| Crystal | Case | Theory | Remark | Result |
|---|---|---|---|---|
| freestanding ZrO2 membrane with (001) faces and 4 cation layers, derived from the monoclinic P21/c polymorph | H2O coverage of 2 per 27 Å² on each side | HSE06 on r²SCAN+rVV10 geometries | not checked against measurements | total energy referenced to the bulk monoclinic (P21/c) crystal and isolated H2O molecules at T = 0 K 8.6 meV per cation |
| free-standing HfO2 slab (parent phase: antipolar orthorhombic Pbca, orientation: (100), cation layers: 6) | planes indexed using lattice constants 10.0, 5.2, 5.0 Å, after adsorption of 1 H2O on each face of the 26 Å² cell | HSE06 on r²SCAN+rVV10 geometries | not checked against measurements | total energy referenced to the bulk monoclinic (P21/c) crystal and isolated H2O molecules at T = 0 K 287.2 meV per cation; E_rel of the parent crystal (reference: bulk monoclinic P21/c) 57.8 meV per cation |
| a free-standing (100) film of 6 cation layers cut from antipolar orthorhombic (Pbca) Hf0.5Zr0.5O2 | indexed on a 10.0 × 5.2 × 5.1 Å cell, Hf and Zr in alternate planes, with 1 H2O taken up on each face per 27 Å² cell | HSE06 on r²SCAN+rVV10 geometries | not checked against measurements | total energy referenced to the bulk monoclinic (P21/c) crystal and isolated H2O molecules at T = 0 K 275.2 meV per cation; E_rel of the parent crystal (reference: bulk monoclinic P21/c) 55.4 meV per cation |